We ran MS0 on Fr₄TlBr₅ (space group I4) (remark: doubtful) and found that its electron effective mass m* is 0.83 mₑ. When a (112̄0)-oriented surface of Ga₄AlPSb₄ (space group R3m) (4.2 Å thick film) is calculated with LDA, the computed Eg (direct) is 1.469 eV. We ran r2SCAN on Pd₃Cu₃Sn₂ (space group Pmm2) and found that its unit cell dimension a is 4.506 Å, its unit cell dimension b is 5.768 Å and its c is 4.649 Å. We ran PBEsol+SOC on a (101̄0)-oriented surface of TaCo (space group P6₃/mmc) (4.3 Å thick film) (remark: doubtful: it includes the strain energy of another functional's geometry) and found that its surface energy σ is 3.2 J m⁻².